Compound, Symmetry, Theory, Result
CaPdSn6, Amm2, r²SCAN, average volume of calcium atoms by Bader partitioning 15.5 Å3; average volume of palladium atoms by Bader partitioning 21.5 Å3; average volume of tin atoms by Bader partitioning 28.3 Å3
Co3Fe5, C2/m, r²SCAN, average volume of iron atoms by Bader partitioning 11.3 Å3; average volume of cobalt atoms by Bader partitioning 11.8 Å3
Ir3LaSn2, P6/mmm, r²SCAN, average volume of lanthanum atoms by Bader partitioning 21.8 Å3; average volume of iridium atoms by Bader partitioning 22.2 Å3; average volume of tin atoms by Bader partitioning 16.2 Å3
Ca5Mg6Y, Immm, r²SCAN, average volume of calcium atoms by Bader partitioning 18.1 Å3; average volume of yttrium atoms by Bader partitioning 27.4 Å3; average volume of magnesium atoms by Bader partitioning 41.6 Å3